PBE gives GeCSi2O8 (No. 143) (P = 10 GPa) a relative volume variation of -11.32 %. rigid-ion Morse (force field) gives normal spinel magnesium orthostannate a Hill-averaged shear modulus G_H of 49.04 GPa, a Hill-averaged Young's modulus of 132.5 GPa, an energy difference ΔE with respect to the Imma phase of 85.44 meV atom⁻¹, a ν_VRH of 0.351, a longitudinal wave velocity of the polycrystalline aggregate of 6.723 km/s and a v_t (polycrystal) of 3.220 km/s. Experimentally, Mg2SnO4 (Fd-3m) has a longitudinal speed of sound of 6.83 km/s (spinel, polycrystal) and a transverse speed of sound of 3.91 km/s (spinel, polycrystal). GW (G0W0@PBEsol) gives zinc monoselenide (ZnSe) (+1% biaxial strain in (001), no Poisson relaxation) a theoretical min. direct gap of 1.935 eV. In the lab, unstrained ZnSe (zincblende, F-43m) shows a band gap of 2.82 eV (direct). HSE06+D3(BJ)-ATM predicts that Sc3Y2N5 (No. 139) has a theoretical min. direct gap of 1.135 eV.